First-principles data

step in which adsorbed MoOCl4 and adsorbed Al react to give adsorbed MoOCl3 and adsorbed AlCl on Mo(321) | harmonic transition-state theory on RPBE//rev-vdW-DF2 (remark: the path may rise further; only an estimate, as no saddle converged; further bonds break past the saddle) | log10(kf/s⁻¹) at 200 °C, per site at unit coverages 9.6 | log10(kf/s⁻¹) at 300 °C, per site at unit coverages 10.1 | log10(kf/s⁻¹) at 400 °C, per site at unit coverages 10.5 | log10 of the reverse rate coefficient in s⁻¹ per surface site at 300 °C, for unit coverages of the reacting species -1.0
the reaction C6H6* → cyclo[CCHCHCHCHCH]* + H* on Ru(0001) | harmonic transition-state theory on optB88-vdW//rev-vdW-DF2 (remark: the same calculation in rev-vdW-DF2 missed its lab check on barriers) | log10 of the rate constant of the forward reaction in s⁻¹ at 200 °C 4.6 | log10 of the rate constant of the forward reaction in s⁻¹ at 300 °C 6.1 | log10 of the rate constant of the forward reaction in s⁻¹ at 400 °C 7.1 | log10 of the reverse rate coefficient in s⁻¹ per surface site at 300 °C, for unit coverages of the reacting species 8.5 | base-10 logarithm of the reactive sticking coefficient at 300 °C 0.0